Simulation summary

formula, case, method, remark, aluminum-27 nuclear quadrupole coupling eQV_zz/h [MHz]
2H-aluminum nitride, "Zr-on-Al substitution, charge 0, spin 1/2, about Cs symmetry, nucleus: Al with 4 N at 1.85 to 1.90 Å, 3.2 Å from the atom with the most spin, mean of 2 alike", PBEsol on HSE06 geometries, "the sign means little, as η is near 1", 2.18